Calculated properties

At the HSE06 at r²SCAN's lattice level, N_{O}-Mg_{Hf} in hafnium dioxide (Pca2₁) (charge state +3, 3-fold coordinated O site, C1 symmetry) shows a mean distance from N to 2 O neighbours (for the defect's N) of 1.245 Å.